According to PET-OMat-S (machine-learned potential), Ti2TaSn [P4/mmm] has a lowest zone-center optical phonon frequency (negative if imaginary) of 121.5 1/cm.

At the DFT-PBEsol level, HfTa4C5 [I4/mmm] shows a lowest zone-center optical phonon frequency (negative if imaginary) of 95.89 1/cm.

At the DFT-PBEsol level, HfSi2C3 [Imm2] shows a lowest zone-center optical phonon frequency (negative if imaginary) of 155.7 1/cm.

According to rVV10, Ga4TeSeS2 [Pm] has a lowest zone-center optical phonon frequency (negative if imaginary) of 54.62 1/cm.

At the PET-OMat-S (machine-learned potential) level, Hf2CoNi6 [C2/m] shows a lowest zone-center optical phonon frequency (negative if imaginary) of 89.20 1/cm.

At the PET-OMat-S (machine-learned potential) level, MgPbSSe [P-6m2] shows a lowest zone-center optical phonon frequency (negative if imaginary) of 32.09 1/cm.

According to MACE-MPA-0 (machine-learned potential), LaNi3Zn2 [Cmcm] has a lowest zone-center optical phonon frequency (negative if imaginary) of 32.02 1/cm.

According to DFT-PBEsol, MgScRhZn [F-43m] has a lowest zone-center optical phonon frequency (negative if imaginary) of 104.9 1/cm.

According to MACE-MPA-0 (machine-learned potential), MgNi2Ga [P4/mmm] has a lowest zone-center optical phonon frequency (negative if imaginary) of 139.3 1/cm.

According to DFT-PBEsol, RuPd2NiGe2 [P42/nmc] has a lowest zone-center optical phonon frequency (negative if imaginary) of 36.83 1/cm.

At the DFT-PBEsol level, WRu2Si [P4/mmm] shows a lowest zone-center optical phonon frequency (negative if imaginary) of 137.9 1/cm.

According to DFT-PBEsol, Ca4Mg [P-421c] has a lowest zone-center optical phonon frequency (negative if imaginary) of 38.01 1/cm.

At the DFT-PBEsol level, Sc5Si2Te2 [Cmce] shows a lowest zone-center optical phonon frequency (negative if imaginary) of 61.43 1/cm.

According to PET-OMAD-S (machine-learned potential), LaPdGe2Si [I4mm] has a lowest zone-center optical phonon frequency (negative if imaginary) of 82.15 1/cm.

At the DFT-PBEsol level, PtGe2 [Fm-3m] shows a lowest zone-center optical phonon frequency (negative if imaginary) of 164.6 1/cm.

According to DFT (r2SCAN), MnCo3Ga2 [Cmmm] (remark: doubtful) has a lowest zone-center optical phonon frequency (negative if imaginary) of 101.1 1/cm.

According to DFT (r2SCAN), BaCaHgBi2 [Cmc21] has a lowest zone-center optical phonon frequency (negative if imaginary) of 28.09 1/cm.

At the SevenNet-0+D3(BJ) (machine-learned potential) level, ordered InTe0.5Se0.5 [P-3m1] shows a lowest zone-center optical phonon frequency (negative if imaginary) of 11.77 1/cm.

According to MACE-MPA-0 (machine-learned potential), Ba5Sr2Au2 [P-3m1] has a lowest zone-center optical phonon frequency (negative if imaginary) of 13.52 1/cm.

At the PET-OMat-S (machine-learned potential) level, MgCdHgS3 [Imm2] shows a lowest zone-center optical phonon frequency (negative if imaginary) of 35.14 1/cm.

At the PET-OMat-S (machine-learned potential) level, SrZnGa [P63/mmc] (remark: doubtful: it relaxed to a cell whose proportions differ from the given one's by over 8%) shows a lowest zone-center optical phonon frequency (negative if imaginary) of 59.14 1/cm.

At the DFT-PBEsol level, Ra2ZnBi2 [Ibam] shows a lowest zone-center optical phonon frequency (negative if imaginary) of 37.97 1/cm.

According to SevenNet-l3i5 (machine-learned potential), Au6CuSn12 [R-3] has a lowest zone-center optical phonon frequency (negative if imaginary) of 26.34 1/cm.

According to PET-OMAD-S (machine-learned potential), ScCuGa2 [Cmcm] has a lowest zone-center optical phonon frequency (negative if imaginary) of 89.26 1/cm.

At the DFT-PBEsol level, Nb2MnPd [P4/mmm] shows a lowest zone-center optical phonon frequency (negative if imaginary) of 96.14 1/cm.

At the SevenNet-0 (machine-learned potential) level, Ba3O [Cmme] (remark: doubtful: it relaxed to a cell whose proportions differ from the given one's by over 8%) shows a lowest zone-center optical phonon frequency (negative if imaginary) of 26.27 1/cm.

At the DFT-PBEsol level, TiIr3 [P63/mmc] shows a lowest zone-center optical phonon frequency (negative if imaginary) of 99.84 1/cm.

At the PET-MAD-S 1.6 (machine-learned potential) level, SnSi4C2Ge3 [Imm2] shows a lowest zone-center optical phonon frequency (negative if imaginary) of 77.40 1/cm.

At the MACE-MPA-0 (machine-learned potential) level, GaAl3As3Sb [P3m1] shows a lowest zone-center optical phonon frequency (negative if imaginary) of 46.88 1/cm.

According to PET-OMat-S (machine-learned potential), Ag2AlTe3 [Cc] has a lowest zone-center optical phonon frequency (negative if imaginary) of 25.84 1/cm.

At the PET-MAD-S 1.6 (machine-learned potential) level, SrRhAuGa2 [P4/nmm] shows a lowest zone-center optical phonon frequency (negative if imaginary) of 51.09 1/cm.

According to MACE-MPA-0 (machine-learned potential), Cd2In2O5 [R3m] has a lowest zone-center optical phonon frequency (negative if imaginary) of 38.83 1/cm.